Computed values

Within harmonic transition-state theory on RPBE//rev-vdW-DF2, *BHOH → *BOH + *H over Mo(110) is found to have a log10 of the forward rate constant in s⁻¹ (200 °C) of 12.4, a log10 of the forward rate constant in s⁻¹ (300 °C) of 12.5, a log10 of the forward rate constant in s⁻¹ (400 °C) of 12.7 and a log10 of the backward rate constant in s⁻¹ (300 °C, per site at unit coverages) of 10.3.
the reaction CH2NC(CH3)NC* + O* → CHNC(CH3)NC* + OH* on the Ru(0001) surface was studied in harmonic transition-state theory on optB88-vdW//rev-vdW-DF2 (remark: the same calculation in rev-vdW-DF2 missed its lab check on barriers), where its log10 of the forward rate constant in s⁻¹ (200 °C, per site at unit coverages) equals 0.0, its log10 of the forward rate constant in s⁻¹ (300 °C, per site at unit coverages) equals 2.3, its log10 of the forward rate constant in s⁻¹ (400 °C, per site at unit coverages) equals 3.9 and its log10 of the backward rate constant in s⁻¹ (300 °C, per site at unit coverages) equals 5.4.
the dissociation step *NH2NH → *NH2 + *NH on the (211) facet of Ir was studied in harmonic transition-state theory on r²SCAN+rVV10//rev-vdW-DF2 (remark: the same calculation in rev-vdW-DF2 missed its lab check on barriers), where its log10 of the forward rate constant in s⁻¹ (200 °C) equals 7.0, its log10 of the forward rate constant in s⁻¹ (300 °C) equals 8.4, its log10 of the forward rate constant in s⁻¹ (400 °C) equals 9.3 and its log10 of the backward rate constant in s⁻¹ (300 °C, per site at unit coverages) equals -9.7.
Within harmonic transition-state theory on r²SCAN+rVV10//rev-vdW-DF2, C6* chain cleavage to CCCCC* and C* on Rh(111) (chain-C6: a chain of bare carbon atoms) (remark: the same calculation in rev-vdW-DF2 missed its lab check on barriers; the slab's lower magnetic state isn't used) is found to have a log10 of the forward rate constant in s⁻¹ (200 °C) of 0.2, a log10 of the forward rate constant in s⁻¹ (300 °C) of 2.2, a log10 of the forward rate constant in s⁻¹ (400 °C) of 3.7 and a log10 of the backward rate constant in s⁻¹ (300 °C, per site at unit coverages) of -0.4.